HSE06 ΔSCF on r2SCAN+rVV10 geometries gives an N atom (bonded to 2 C and Zr, and to Si of the surface; one of 2 alike) of intact adsorbed ZrCp(NMe2)3 on clean Si(100)-p(2×2) surface with asymmetric dimers (coverage 0.85 per nm²) (remark: not checked against measurements; partly dissociated, with a bond stretched by over 18%) a N 1s XPS peak shift on the binding-energy scale, referenced to the N site bonded to 2 C and Zr in the gas-phase ZrCp(NMe2)3 precursor of 1.51 eV. optB88-vdW//rev-vdW-DF2 gives C–H bond scission in C5H6* to give C5H5* and H* on Rh(111) (remark: not checked against measurements) a reaction energy for separately adsorbed reactants and products of -0.55 eV. r2SCAN-D4//ωB97X-D3(BJ) predicts that the gas-phase ion-pair formation e⁻ + SiH3(dmp) → SiH3⁻ + dmp⁺ (rearranged) + e⁻ (dmp: 3-dimethylaminopropyl) (remark: not checked against measurements) has a reaction threshold energy from thermochemistry at 0 K of 7.17 eV. PBEsol ΔSCF on r2SCAN+rVV10 geometries gives an O atom (in C2H6InO3; bonded to H and O; accepting 2 H bonds from O, donating an H bond to O) of the adsorbed product of the step O-InMe2* + O3 → O-InMe(CH2-OOOH)* (earlier: InMe3 binds at O-H and loses Me as CH4) on α-cristobalite SiO2(101) with 4.9 Q³ silanols/nm² (coverage 0.61 per nm²) (remark: its lab check passed, but had no case like this; the product may have lower forms) an O 1s BE (vs. E_vac of the adsorbate-free surface, one-point calibration to experiment) of 538.75 eV and an O 1s CLS relative to the substrate component of 0.80 eV.